First-principles data

Ta on Zr's site in ZrSi2 (space group Cmcm) (rich limits set by the pure elements or spontaneous vacancies, ignoring other compounds) was studied in RPBE on r²SCAN geometries (remark: not checked against measurements), where its defect formation energy of dissolved Ta, Zr-rich chemical potentials, bulk Ta reference equals 1.05 eV and its defect formation energy of dissolved Ta, Si-rich chemical potentials, bulk Ta reference equals -0.61 eV.
chd adsorbed on Rh(111) precovered with 1.9 (EtCp) per nm² (1.57 nm² cell, chd: 1,3-cyclohexadiene) was studied in RPBE//rev-vdW-DF2 (remark: the same calculation in rev-vdW-DF2 missed its lab check on clean surfaces), where its Ead (negative = bound) equals -0.39 eV.
Within r²SCAN ΔSCF on r²SCAN+rVV10 geometries, a C atom (in C4H12NSi; bonded to 3 H and Si, and to Ta of the surface) of reacted SiMe2(NMe2)2 (split into C4H12NSi (on Ta), C2H5N (on Ta) and H (on Ta)) on bare Ta(110) (coverage 0.81 per nm²) (remark: its lab check passed, but had no case like this; other products may be lower) is found to have a BE(C 1s) relative to the Fermi edge with single-line experimental calibration of 284.03 eV.
ZrO₂:(Ga,V) in the polar Pca2₁ phase, on 9.38% and 9.38% of cation sites respectively (no applied stress, random alloy modelled by one Zr₂₆Ga₃V₃O₆₄ SQS, single-domain, axis convention: 1 the longest axis, 3 parallel to P on the fluorite-referenced branch) was studied in DFT (PBEsol) (remark: not checked against measurements), where its e33 equals -0.97 C/m2, its e31 equals -2.10 C/m2, its e32 equals -1.80 C/m2, its e15 equals -0.39 C/m2 and its e24 equals 0.89 C/m2.
Within RPBE//rev-vdW-DF2, the elementary step MoOCl₄* + SiI₃* → MoOCl₃* + SiClI₃* on Si-terminated Mo₅Si₃(110) (remark: a much lower path may exist; the path's real top is probably higher; only an estimate, as no saddle converged) is found to have an energy barrier measured from the isolated adsorbed reactants of 1.70 eV.
Within DFT (r2SCAN), rock salt Al0.67Sc0.33N with P on 4.17% of the anion sites (zero pressure, one Al₃₂Sc₁₆P₂N₄₆ SQS) (remark: not checked against measurements) is found to have an a-axis length of 4.272 angstrom.
The Te_{P}–O_{P} center in GaP (charge +1, spin 1/2, about C1 symmetry, nucleus: P with 4 Ga at 2.32 to 2.37 Å, 2.37 Å from the atom with the most spin) was studied in hybrid DFT (HSE06) (remark: this charge is never the stable one), where its spin density integrated over the atom's Voronoi cell equals 0.056 electrons, its integrated s spin density inside the atomic PAW sphere equals 0.004 electrons, its spin-up minus spin-down p occupation in the atom's PAW sphere equals 0.020 electrons and its atomic d spin population ρd (PAW sphere) equals 0.004 electrons.
Within RPBE, isolated Pt(ads) on biaxially strained Mo(110) (ε = −3%, compressive) (remark: the same calculation in r2SCAN+rVV10 missed its lab check on metal adatoms) is found to have an adsorption energy relative to the free atom (negative = bound) of -5.670 eV.
The La_{Al}–C_{Al} center in α-Al₂O₃ (charge -2, C1 symmetry, local vibrational mode: the highest of 2) was studied in HSE06 at r²SCAN's lattice (remark: its lab check passed, but had no case like this), where its ν_harm equals 1101 cm⁻¹.
A Ruᵢ center in alpha-SnO (μi = μi(pure element) for every species) was studied in hybrid DFT (HSE06) (remark: an unsure finite-size correction; a lower state may be missing; a hybrid suits this metal reservoir poorly; not checked against measurements), where its stable charge state q at midgap EF equals 2 e.
Within r²SCAN+rVV10, wurtzite AlN co-doped with Ca (8.33% of cation sites) and Ti (8.33% of cation sites) (film orientation (0001), +2% biaxial strain, single quasi-random Al₄₀Ca₄Ti₄N₄₈ supercell, lowest unconstrained path located for switching 48 formula units) is found to have a transition-state volume per cation of 22.66 Å^3, a ratio of lattice constants c/a at the transition state of 1.534 and a calculated band-gap energy (at the transition state) of 2.02 eV.
Within DFT (r2SCAN), an O atom (bonded to 2 In, 1 Ga and 1 Zn; to 2 In and 1 Ga without the defect; 3.21 Å from the defect) at interstitial H (charge +1; as a hydroxyl; nearest metals Ga at 2.4 Å, Ga at 2.5 Å, Ga at 2.5 Å, Zn at 2.6 Å and In at 3.1 Å) in non-crystalline In–Ga–Zn oxide with [In]:[Ga]:[Zn] = 1:3:2 (remark: such values missed their lab check; a learned potential made the glass) is found to have an oxygen-17 quadrupolar coupling C_Q of 3.50 MHz and a η (EFG) of 0.21.
Within r²SCAN+rVV10//rev-vdW-DF2, atomic H adsorbed on Ni/Si-terminated NiSi(111) precovered with 1.3 (EtCp) per nm² (1.54 nm² cell) (remark: the same calculation in rev-vdW-DF2 missed its lab check on clean surfaces; the clean surface's cell may differ in width) is found to have a ΔE_ads relative to the clean surface (positive = weaker adsorption) of -0.01 eV.
A Si atom (bonded to N and 3 C) of intact adsorbed SiMe3(NMe2) on bare zinc-blende ZnS(110) (areal coverage of 0.82 per square nanometer) was studied in HSE06 ΔSCF on r²SCAN+rVV10 geometries (remark: not checked against measurements), where its Si 2p3/2 core-level shift (CLS) referenced to Si with one N and 3 C neighbors in the free SiMe3(NMe2) molecule equals 0.47 eV.
Within DFT (r2SCAN), an O atom (bonded to 2 In and 2 Zn; 3.39 Å from the defect) at an O vacancy holding one H (charge -1; as H on metal; the missing O was bonded to 1 In and 2 Zn; nearest metals Zn at 1.7 Å, In at 1.9 Å, Zn at 2.0 Å, Zn at 3.1 Å and Zn at 3.4 Å) in a-In-Zn-O (cation ratio In:Zn = 1:1) (remark: not checked against measurements; a learned potential made the glass; it may ionize in a larger cell; metals trap two of the electrons, and in HSE06 such forms are almost never as stable as charge +1; without the cell's charged background, about 0.2 eV higher per unit of positive charge; with the core hole its sign may differ) is found to have a ΔEB(O 1s, initial state) with respect to the pristine-film O average of -0.12 eV and an O 1s binding energy shift in the initial-state approximation, relative to the same atom without the defect of -0.17 eV.
Within rev-vdW-DF2, the band of the rock of CH3 bonded to N (the 3rd highest in wavenumber of 3 such; 5 modes per cell) at the reacting site after the step Ti(NMe2)4 → Ti(NMe2)3* + NMe2* on clean Ir(111) (1.0 nm² surface cell) (remark: not checked against measurements; the product may have lower forms) is found to have an IIR per cell (E ⊥ surface) of 1.1 km/mol.
Within DD-RSH-CAM, Ge on Se's site in rock-salt PbSe (space group Fm-3m) (remark: this charge state isn't settled) is found to have a Ge–Se nearest-neighbour bond length for charge +4 of 2.52 angstrom, an off-center displacement of Ge (charge state +4) of 2.39 angstrom, a Ge–Pb nearest-neighbour bond length for charge -2 of 2.90 angstrom and an off-center displacement of Ge (charge state -2) of 0.00 angstrom.
An O atom (bonded to 2 In, 1 Ga and 1 Zn; 2.96 Å from the defect) at interstitial H (charge +1; as a hydroxyl; nearest metals In at 2.5 Å, In at 2.5 Å, In at 2.7 Å, Zn at 3.0 Å and In at 3.3 Å) in non-crystalline In–Ga–Zn oxide with [In]:[Ga]:[Zn] = 2:1:2 was studied in DFT (r2SCAN) (remark: such values missed their lab check; a learned potential made the glass), where its oxygen-17 quadrupolar coupling C_Q equals 3.70 MHz and its η (EFG) equals 0.74.
The Hᵢ–Sc_{Hf} center in m-HfO₂ (charge -1, spin 1/2, about C1 symmetry, nucleus: Hf with 7 O at 2.04 to 2.26 Å, 5.79 Å from the atom with the most spin) was studied in hybrid DFT (HSE06) (remark: hardly checked against measurements for such a metal; this charge is never the stable one; the orbital term is left out, and may be large; the isotropic part lacks core polarization), where its Hf-177 isotropic HFCC equals 22.1 MHz and its dipolar ¹⁷⁷Hf hyperfine coupling constant T (A∥ = a_iso + 2T) equals -0.48 MHz.
the oxidative addition reaction Ir(acac)(CO) + GeH₄ → IrH(GeH₃)(acac)(CO) in the gas phase (acac: acetylacetonate) was studied in PW6B95-D3(BJ)//ωB97X-D3(BJ) (remark: the same calculation in ωB97M-V missed its lab check on transition metals' reaction enthalpies), where its ΔHr(T = 298 K) equals -228.7 kJ/mol.
The reaction H(g) + CH3* → CH4(g) (abstraction by a radical) at a surface C atom on otherwise H-terminated diamond(001)-(2×1) surface (with an H-terminated C neighbour, 1.01 nm² supercell) was studied in ωB97M-V//r²SCAN+rVV10 with a CCSD(T) cluster correction (remark: r2SCAN+rVV10 missed its lab check on barriers), where its ΔE‡ (from the adsorbed state) equals 1.46 eV, its ETS − E(separated reactants) equals 1.45 eV, its reverse barrier height with respect to the products in their adsorbed state equals 2.24 eV and its energetic span of the reaction path, desorption included (largest rise from any state to a later one) equals 1.46 eV.
a bilayer of GaSe-type In2SeTe (Te-In-In-Se from the bottom) on GaSe-type In2SeTe (Se-In-In-Te from the bottom) sliding from AbbA BaaB to AbbA CbbC stacking (sites lettered from the bottom, anions in capitals) was studied in r²SCAN+rVV10 (remark: not checked against measurements), where its lattice const. (fixed to the 1L value) equals 4.154 angstrom, its magnitude of the electrostatic potential step across a lone GaSe-type In2SeTe layer on this lattice equals 0.290 V, its interlayer binding energy (in AbbA BaaB stacking) equals 14.84 meV/Å², its per-cell sliding energy barrier out of AbbA BaaB stacking equals 22.90 meV per unit cell, its sliding barrier per area (out of AbbA BaaB stacking) equals 1.532 meV/Å² and its sliding energy barrier out of the AbbA CbbC stacking equals 14.29 meV per unit cell.
Within optB86b-vdW, a single ZrSe₂ sheet on a polar monolayer In₂S₃ substrate of the α-In₂Se₃ structure type ((1×1)/(1×1) heterostructure, polar layer lattice-matched by strain and polarized away from the ZrSe₂ on its six-coordinate side) (remark: not checked against measurements; rough, as the gap is nearly or fully closed) is found to have an electrostatic potential difference (top vacuum minus bottom vacuum) of -1.375 V.
Within rev-vdW-DF2//r²SCAN+rVV10, the reaction N-GaMe2* + N2H4 → N-GaMe(NHNH2)* + CH4 (co-reactant's ligand exchange; following N-H* + GaMe3 → N-GaMe2* + CH4; the grafted Ga is bonded to one N and one NH2 of the surface) on GaN(101̄0) with every surface Ga capped by one NH₂ and every surface N by one H (cell area 0.99 nm²) (remark: r2SCAN+rVV10 missed its lab check on barriers) is found to have an intrinsic activation energy (adsorbed state to transition state) of 1.84 eV, a barrier height measured from the separated reactants of 1.28 eV, a back-reaction barrier from the surface-bound products of 2.20 eV and an overall barrier for reaction and desorption, taken as the largest uphill energy difference from any earlier to any later state of 1.84 eV.
A Ti_{In} center in InP (spin magnetic moments of 0 and 1 μB in charge states +1 and 0, respectively) was studied in DD-r²SCAN (remark: such barriers missed their lab check, and real ones can be far lower), where its Eb,n (classical, CC diagram, q = +1 before capture) equals 0.53 eV, its Marcus electron-capture barrier, q = +1 equals 0.45 eV, its classical hole capture barrier at charge 0 from the configuration coordinate diagram equals 0.42 eV and its ΔEb for h⁺ capture (Marcus), initial charge state 0 equals 0.41 eV.
Within rev-vdW-DF2, Cu(acac)2* → Cu(CH₃C(O)CHC(CH₂)O)(acac)* + H* (acac = acetylacetonate) on the Al-terminated θ-CuAl₂(001) face with a preadsorbed CH₃ layer of 5.5 per nm² (1.83 nm² cell, acac: acetylacetonate) (remark: this method missed its lab check on clean surfaces' barriers; the surface itself rearranges; the layer rearranges into a higher form than its reference, and a lower one may exist; any barrier to entering the layer is left out) is found to have an apparent activation energy relative to the gas-phase reactant of -2.43 eV.
Within LDA on rescaled PBEsol geometries, Ni (221) (space group No. 225) (miscut from (111), without reconstruction) (remark: not checked against measurements) is found to have a surface energy γ of 2.81 J m⁻². In experiments on Ni (Fm-3m), the mean surface energy is 1.73 J/m².
Within HSE06 on r²SCAN geometries, β-Ga2O3 (C2/m) with Mn on 4.17% of the Ga sites (1.6×10²¹ cm⁻³) (periodic array of neutral dopants, site beside 6 O, at the undoped r2SCAN lattice, site symmetry m, no spin-orbit coupling) (remark: not checked against measurements; another form is close in energy, and other methods may prefer it; one dopant per cell can't show mixed charge states) is found to have a number of free charge carriers in the host bands per impurity atom of 0.00.
Within hybrid DFT (HSE06), interstitial H in amorphous In-Sn-Zn-O with an In:Sn:Zn atomic ratio of 3:1:2 (averaged over samples) (remark: a learned potential made the glass; not checked against measurements; the RPA puts such levels lower in energy; some of its traps are shallow in r2SCAN, and may ionise in a larger cell) is found to have a CTL (+1/-1) depth from the CBM, most stable site at each charge of -0.76 eV.
polar orthorhombic (Pca21) Hf0.5Zr0.5O2 with Sc on 6.25% of the cation sites and Cl on 3.12% of the anion sites (stress-free, one quasi-random Hf15Zr15Sc2O62Cl2 cell, single domain, axis 1 the long one and 3 along the polarization as counted from fluorite) was studied in r²SCAN+rVV10 (remark: not checked against measurements), where its second-order elastic constant C11 equals 374 GPa, its second-order elastic constant C22 equals 377 GPa, its second-order elastic constant C33 equals 359 GPa, its second-order elastic constant C23 equals 119 GPa, its second-order elastic constant C13 equals 101 GPa and its second-order elastic constant C12 equals 145 GPa.
An Au_{Cd} center in ordered Mg₀.₇₅Cd₀.₂₅Te (space group No. 215) (ordered alloy) was studied in r²SCAN+rVV10, where its net atomic charge of Au from Bader analysis, defect charge state -1 equals -0.22 e.
An O atom (bonded to 3 Ga; 2.82 Å from the defect) at an O vacancy with one H 3.6 Å away (charge -1; as H on metal; the missing O was bonded to 2 Ga and 1 Zn; the metals nearest to the vacant site are Ga at 1.5 Å, Ga at 1.6 Å, Zn at 2.1 Å, Ga at 3.2 Å and Ga at 3.2 Å) in a-Ga-Zn-O (cation ratio Ga:Zn = 2:1) was studied in DFT (r2SCAN) (remark: such values missed their lab check; a learned potential made the glass; metals trap two of the electrons; includes a lasting rearrangement of the glass), where its oxygen-17 quadrupolar coupling C_Q equals 6.26 MHz and its η (EFG) equals 0.10.